Formula, Symmetry, Theory, Remark, Result
Fm-3m Ag(111) on P6/mmm LaCu2(0001), -, r²SCAN+rVV10, -, W_sep 2.20 J/m²; minimum interfacial distance 2.50 Å; contact potential difference V_CPD 0.177 eV
1L-MoSe2/TiN(110) interface, -, r²SCAN+rVV10 with HSE06 band edges, "this method failed a lab check: a barrier's change between two contacts, against spectra", Ec − EF at the interface 0.441 eV; EF − Ev at the interface 1.36 eV
TiV, No. 221, DFT (r2SCAN), -, enthalpy of formation -0.10 eV/atom
BaTiO3(110) [P4mm] with a Sc5Si3(10-10) [P63/mcm] overlayer, -, r²SCAN+rVV10, -, minimum interfacial distance 1.99 Å; interface dipole Δ -0.568 eV
Fm-3m KF(100) on I4/mmm K2HgO2(001), -, r²SCAN+rVV10, -, W_sep 0.636 J/m²; minimum interfacial distance 2.54 Å; interface dipole Δ 0.986 eV
Fm-3m SrS(100) on P63/mmc BN(0001), -, r²SCAN+rVV10, -, W_sep 0.332 J/m²; minimum interfacial distance 3.41 Å; interface dipole Δ 0.255 eV
"P63/mmc Co(0001) on P63/mmc BN(0001), fit 2", -, r²SCAN+rVV10, this method failed a lab check: work of separation, W_sep 0.446 J/m²
Ir2Si, No. 189, DFT (r2SCAN), -, enthalpy of formation -0.34 eV/atom